In experiments on SeO2 (P42/mbc), the density is 4.161 g/cm³ (selenolite, tetragonal, 299 K, X-ray diffraction). DFT (r2SCAN) gives tetragonal selenium(IV) oxide (SeO2) (space group P42/mbc, #135) a density of 4.05 g/cm³, an energy above competing phases of -206 meV/atom and a cohesive energy of 3.44 eV/atom. DFT (r2SCAN) gives monoclinic CdCu2GeTe2S2 (space group C2, #5) a density of 5.48 g/cm³, an energy above competing phases of 41 meV/atom and a cohesive energy of 3.24 eV/atom. Measurements on FeSe2 (Pnnm) find a density of 7.134 g/cm³ (ferroselite, 298 K, X-ray cell volume). DFT (r2SCAN) gives marcasite-type iron diselenide a density of 7.19 g/cm³ and a cohesive energy of 3.54 eV/atom. DFT (r2SCAN) predicts that orthorhombic Ga2MoNbHf (space group Cmmm, #65) has a density of 10.05 g/cm³, an energy above competing phases of 48 meV/atom, a cohesive energy of 5.22 eV/atom and a states at Fermi level of 0.37 per eV per atom. DFT (r2SCAN) gives K2Na2Ca2Hg2BiSbAs2 (space group Pmn21) a density of 5.35 g/cm³, an energy above competing phases of 44 meV/atom and a cohesive energy of 2.33 eV/atom. DFT (r2SCAN) gives tetragonal Hf2CO (space group P4/mmm, #123) a density of 13.33 g/cm³, an energy above competing phases of 225 meV/atom, a cohesive energy of 7.62 eV/atom and a states at Fermi level of 0.32 per eV per atom. DFT (r2SCAN) predicts that monoclinic WV2SnSrO11 (space group Cc, #9) has a density of 4.75 g/cm³, an energy above competing phases of 14 meV/atom and a cohesive energy of 5.86 eV/atom. r2SCAN+rVV10 gives SrZn2Sb2 (space group C2/m) a density of 5.90 g/cm³, a cohesive energy of 2.70 eV/atom and a states at Fermi level of 0.024 per eV per atom. hybrid DFT (HSE06) gives rhombohedral Be2W2TiC4 (space group R-3m, #166) (no spin) a density of 10.03 g/cm³. r2SCAN+rVV10 gives cubic MgPb3S4 (space group Pm-3m, #221) a density of 6.55 g/cm³, an energy above competing phases of 123 meV/atom and a cohesive energy of 3.73 eV/atom. Measurements on Sn4Au (η, PtSn4 type, Aea2) find a density of 9.2 g/cm³. DFT (r2SCAN) gives η-Sn4Au (space group Ccce, #68) a density of 8.76 g/cm³, an energy above competing phases of 85 meV/atom, a cohesive energy of 3.27 eV/atom and a states at Fermi level of 0.43 per eV per atom. r2SCAN+rVV10 gives trigonal Au3PbRbSi2Te6 (space group P312, #149) a density of 6.66 g/cm³, an energy above competing phases of 30 meV/atom and a cohesive energy of 3.36 eV/atom. DFT (r2SCAN) predicts that orthorhombic YLiB4 (space group Cmmm, #65) has a density of 3.77 g/cm³, an energy above competing phases of 99 meV/atom, a cohesive energy of 5.53 eV/atom and a states at Fermi level of 0.29 per eV per atom. DFT (r2SCAN) gives ScBeSi (space group P4/nmm) a density of 3.08 g/cm³, an energy above competing phases of 109 meV/atom, a cohesive energy of 4.68 eV/atom and a states at Fermi level of 0.60 per eV per atom. As measured, MoO2 (P21/c) has a density of 6.534 g/cm³. As measured, MoO2 (monoclinic, P21/c) has a cohesive energy of 5.9898 eV per atom (0 K). r2SCAN+rVV10 gives hexagonal molybdenum dioxide (MoO2) (space group P63/mmc, #194) a density of 6.35 g/cm³, an energy above competing phases of 86 meV/atom and a cohesive energy of 5.97 eV/atom. DFT (r2SCAN) predicts that rhombohedral Be3Cu2B (space group R-3m, #166) has a density of 5.48 g/cm³, a cohesive energy of 4.25 eV/atom and a states at Fermi level of 0.154 per eV per atom.